First-principles data

We ran DFT-r2SCAN on SrCa$_{2}$Pd$_{9}$ in R-3m and found that its width of hyperbolic range is 0.00 eV and its mean interband ε2 from 800 to 2500 nm is 39.